Computed values

According to HSE, the trigonal Mo₂C (101̄0) surface (P3̄1m, No. 162) (4.5 Å film) has a workfunction of 4.28 eV. Experiment gives Mo2C (phase not stated) a work function of 4.74 eV.